Calculated properties

We ran DFT-r2SCAN on an In atom (neighbours O at 2.14, 2.19, 2.19, 2.23, 2.32 and 2.33 Å; nearest metal Zn at 3.04 Å; 4.88 Å from the defect) at an O vacancy (charge +1; the missing O was bonded to 3 In; nearest metals In at 1.9 Å, In at 2.0 Å, In at 2.6 Å, Ga at 2.9 Å and In at 3.1 Å) in low-density non-crystalline InGaZnO$_{4}$ (mass density 5.53 g/cm³) (remark: not checked against measurements; a learned potential made the glass; this method's Ga and In couplings were 30 to 70% too small in two measured radicals; the isotropic part lacks core polarization; this form is never the stable one in HSE06) and found that its a$_{iso}$(¹¹⁵In) is 85.1 MHz, its A$_{min}$(¹¹⁵In) (hyperfine principal value of smallest magnitude) is 83.5 MHz, its intermediate-magnitude principal value of the ¹¹⁵In hyperfine tensor is 83.7 MHz and its largest-magnitude principal value of the ¹¹⁵In hyperfine tensor is 88.1 MHz.